First-principles data

| formula | system | functional | remark | CQ(⁷⁵As) [MHz] | Voronoi atomic spin population ρ [electrons] |
|---|---|---|---|---|---|
| ZB GaAs | O_As–Si_Ga, charge +1, spin 1/2, about C1 symmetry, nucleus: As with 4 Ga at 2.44 to 2.46 Å, 2.46 Å from the atom with the most spin | PBEsol on HSE06 geometries | this charge is never the stable one | -19.4 | 0.049 |